{"compound": "AgHfGe2", "space_group": "P4/nmm", "method": "PET-MAD-S 1.6 (machine-learned potential)", "bulk modulus [GPa]": 117}